{"compound": "K2Li14Pb3O14", "space_group": "Immm", "system": "at 300 K", "method": "r2SCAN", "frequency below which heat is carried (50%) [cm-1]": 45, "frequency below which heat is carried (90%) [cm-1]": 248}
{"compound": "LiCaGaN2", "space_group": "P2_1/c", "system": "at 300 K", "method": "r2SCAN", "frequency below which heat is carried (50%) [cm-1]": 81, "frequency below which heat is carried (90%) [cm-1]": 173}
{"compound": "BaAsSe3", "space_group": "P2_1/c", "system": "at 300 K", "method": "r2SCAN+rVV10", "frequency below which heat is carried (50%) [cm-1]": 22, "frequency below which heat is carried (90%) [cm-1]": 65}
{"compound": "ordered Ba0.5Ca0.5SeO4", "space_group": "R-3", "system": "at 300 K", "method": "r2SCAN", "frequency below which heat is carried (50%) [cm-1]": 50, "frequency below which heat is carried (90%) [cm-1]": 163}
{"compound": "Ba2SiSe4", "space_group": "P2_1/m", "system": "at 600 K", "method": "r2SCAN+rVV10", "frequency below which heat is carried (50%) [cm-1]": 29, "frequency below which heat is carried (90%) [cm-1]": 109}
{"compound": "InGeSbO6", "space_group": "P42nm", "system": "at 300 K", "method": "r2SCAN", "frequency below which heat is carried (50%) [cm-1]": 85, "frequency below which heat is carried (90%) [cm-1]": 212}
{"compound": "KBiP2Se6", "space_group": "P2_1", "system": "at 300 K", "method": "r2SCAN+rVV10", "frequency below which heat is carried (50%) [cm-1]": 18, "frequency below which heat is carried (90%) [cm-1]": 60}
{"compound": "MnIn(BO3)2", "space_group": "P-1", "system": "at 300 K", "method": "r2SCAN+U", "frequency below which heat is carried (50%) [cm-1]": 85, "frequency below which heat is carried (90%) [cm-1]": 234}
{"compound": "IrO2", "space_group": "P4_2/mnm", "system": "at 300 K", "method": "r2SCAN", "frequency below which heat is carried (50%) [cm-1]": 131, "frequency below which heat is carried (90%) [cm-1]": 236}
{"compound": "YAgW2O8", "space_group": "C2/m", "system": "at 600 K", "method": "r2SCAN", "frequency below which heat is carried (50%) [cm-1]": 88, "frequency below which heat is carried (90%) [cm-1]": 705}
{"compound": "I-Cu2WS4", "system": "at 600 K", "method": "r2SCAN+rVV10", "frequency below which heat is carried (50%) [cm-1]": 45, "frequency below which heat is carried (90%) [cm-1]": 109}
{"compound": "Zn2SnSe4", "space_group": "I-42m", "system": "at 600 K", "method": "r2SCAN+rVV10", "frequency below which heat is carried (50%) [cm-1]": 36, "frequency below which heat is carried (90%) [cm-1]": 71}
{"compound": "ZnMoN2", "space_group": "P63mc", "system": "at 300 K", "method": "r2SCAN", "frequency below which heat is carried (50%) [cm-1]": 148, "frequency below which heat is carried (90%) [cm-1]": 265}
{"compound": "Janus SnSeS", "space_group": "P3m1", "system": "at 300 K", "method": "r2SCAN+rVV10", "frequency below which heat is carried (50%) [cm-1]": 45, "frequency below which heat is carried (90%) [cm-1]": 106}
{"compound": "MgNiPdO4", "space_group": "Imma", "system": "at 600 K", "method": "r2SCAN+U", "frequency below which heat is carried (50%) [cm-1]": 68, "frequency below which heat is carried (90%) [cm-1]": 175}
{"compound": "MoSeCl3", "space_group": "C2/c", "system": "at 300 K", "method": "r2SCAN+U+rVV10", "frequency below which heat is carried (50%) [cm-1]": 27, "frequency below which heat is carried (90%) [cm-1]": 77}